Crystal & Space group & Method & Volume per atom [Å3/atom] \\
\hline
Mg$_{3}$WO$_{6}$ & R3 & B1WC & 10.4 \\